| Crystal | System | Theory | Remark | Electron affinity (from the bulk band edge, mean of both faces) [eV] |
|---|---|---|---|---|
| a free-standing (110) film of 8 cation layers cut from tetragonal (P42/nmc) ZrO2 | indexed on a 3.6 × 3.6 × 5.2 Å cell, in-plane lattice relaxed, with areas as cut, bare | HSE06 on r2SCAN+rVV10 geometries | not checked against measurements; the k-mesh can miss a band edge | 3.24 |